Simulation summary

[HSE06] trigonal Cu2 P2 U1 (P-3m1), (11-20) surface, 7.7 Å film (remark: doubtful: it includes the strain energy of another functional's geometry): surface energy = 1.10 J/m2
[r2SCAN+rVV10] tetragonal As2 Ni7 Te1 (I4/mmm), (1 0 0) surface, 7.6 Å film (remark: doubtful: it includes the strain energy of another functional's geometry): surface energy = 1.10 J/m2
[vdW-DF3-opt1] monoclinic Au1 Ba2 N2 (C2/c), (0 1 0) surface, 8.5 Å film (remark: doubtful: it includes the strain energy of another functional's geometry): surface energy = 0.65 J/m2
[r2SCAN+SOC] monoclinic C1 Hf5 N4 (C2/m), (1 0 0) surface, 13.9 Å film (remark: doubtful: it includes the strain energy of another functional's geometry): surface energy = 2.58 J/m2
[MS-B86bl] orthorhombic N1 Zr4 (Cmce), (1 1 0) surface, 5.6 Å film (remark: doubtful: it includes the strain energy of another functional's geometry): surface energy = 2.10 J/m2
[PET-OMat-S (machine-learned potential)] orthorhombic Ba1 O3 (Aea2), (0 1 0) surface, 14.3 Å film: surface energy = 0.36 J/m2
[r2SCAN+D3(BJ)] tetragonal Ca1 Ga5 Sc4 (P4/mmm), (1 1 0) surface, 9.5 Å film: surface energy = 1.30 J/m2
[r2SCAN] tetragonal Ge4 Ir1 Rh1 (I41/amd), (1 0 0) surface, 8.3 Å film: surface energy = 1.10 J/m2
[PET-MAD-S 1.6 (machine-learned potential)] rhombohedral Ba1 Sr1 Te2 (R3m), (11-20) surface, 7.0 Å film: surface energy = 0.58 J/m2
[HISS] MgPb2S3 (P-3m1), (10-10) surface, 13.8 Å film (remark: doubtful: it includes the strain energy of another functional's geometry): surface energy = 0.40 J/m2
[PBEsol] monoclinic Co1 In1 Ni1 Sb1 (P21), (0 0 1) surface, 15.3 Å film: surface energy = 0.70 J/m2
[rev-vdW-DF2] monoclinic Mo1 Ta3 (P21/m), (0 1 0) surface, 9.2 Å film (remark: doubtful: it includes the strain energy of another functional's geometry): surface energy = 2.83 J/m2
[PET-OMAD-S (machine-learned potential)] monoclinic Ag2 Au6 In1 (C2/m), (0 1 0) surface, 8.3 Å film: surface energy = 1.10 J/m2
[SevenNet-l3i5 (machine-learned potential)] rhombohedral Cu2 Pd1 Y4 Zn1 (R-3m), (11-20) surface, 9.8 Å film: surface energy = 0.67 J/m2
[PBEsol] TiNb2Zn6 (P6/mmm), (10-10) surface, 12.6 Å film: surface energy = 1.86 J/m2
[PET-OMat-S (machine-learned potential)] orthorhombic Au1 In1 Sr1 (Pnma), (0 1 0) surface, 4.7 Å film: surface energy = 0.56 J/m2
[WC] tetragonal Pb4 S5 Sn1 (I4/m), (1 1 0) surface, 13.1 Å film (remark: doubtful: it includes the strain energy of another functional's geometry): surface energy = 0.45 J/m2
[SevenNet-l3i5 (machine-learned potential)] monoclinic K2 Rb1 Sb3 Sn1 (Cm), (0 1 0) surface, 8.6 Å film: surface energy = 0.26 J/m2
[PET-OMat-S (machine-learned potential)] monoclinic Fe1 N2 Sr1 (P21/c), (0 1 0) surface, 15.3 Å film: surface energy = 0.98 J/m2
[PBEsol] monoclinic La4 Pd2 Sn5 (C2/m), (1 1 0) surface, 12.9 Å film: surface energy = 1.18 J/m2
[r2SCAN+SOC] Sr2AuBi (Fm-3m), (110) surface, 5.6 Å film (remark: doubtful: it includes the strain energy of another functional's geometry): surface energy = 0.52 J/m2
[PET-OMat-S (machine-learned potential)] MoCoNi2Si5 (Imm2), (010) surface, 7.6 Å film: surface energy = 1.53 J/m2
[r2SCAN+SOC] La3V2N6 (I4/mmm), (101) surface, 11.4 Å film (remark: doubtful: it includes the strain energy of another functional's geometry): surface energy = 1.29 J/m2
[r2SCAN] tetragonal Ag1 In4 (I4/m), (1 0 0) surface, 6.9 Å film (remark: doubtful: it includes the strain energy of another functional's geometry): surface energy = 0.34 J/m2
[HISS] orthorhombic Ag1 Au1 Cu2 Sn2 (Cmcm), (0 1 0) surface, 6.3 Å film (remark: doubtful: it includes the strain energy of another functional's geometry): surface energy = 0.54 J/m2
[r2SCAN+rVV10] rhombohedral Ni1 Si2 Ti1 V2 (R-3m), (11-20) surface, 5.5 Å film (remark: doubtful: it includes the strain energy of another functional's geometry): surface energy = 1.82 J/m2
[MACE-MPA-0 (machine-learned potential)] TiTcCoSn (F-43m), (110) surface, 6.5 Å film: surface energy = 1.82 J/m2
[LDA] tetragonal Al4 Ge1 Pt1 (P4/mmm), (1 0 1) surface, 13.8 Å film (remark: doubtful: it includes the strain energy of another functional's geometry): surface energy = 1.01 J/m2
[LDA] tetragonal Cu1 Ge2 La1 Ni1 (P4/nmm), (1 0 0) surface, 4.2 Å film (remark: doubtful: it includes the strain energy of another functional's geometry): surface energy = 1.37 J/m2
[SevenNet-l3i5 (machine-learned potential)] tetragonal chromium monoboride (I41/amd), (1 0 0) surface, 4.3 Å film: surface energy = 3.82 J/m2
[PET-MAD-S 1.6 (machine-learned potential)] tetragonal Cu1 Mg6 Zn1 (I4/mmm), (1 0 0) surface, 11.0 Å film: surface energy = 0.86 J/m2
[PBEsol] monoclinic Ba1 N3 W1 (C2/m), (0 1 0) surface, 3.9 Å film: surface energy = 0.75 J/m2